With r2SCAN+rVV10, we obtain for a bilayer of α-In2Se3-type In2Te3 (fourfold side down) on α-In2Se3-type In2Te3 (fourfold side up) in AcBbA CbBaC stacking (site order: bottom to top, uppercase = anion) (remark: not checked against measurements) an energy relative to AcBbA BaAcB stacking of -4.60 meV per unit cell, an interlayer gap Δz between the interfacial atomic planes of 3.334 Å, a rigid-layer shear mode frequency of 11.1 1/cm and a rigid-layer compressional mode frequency of 16.8 1/cm.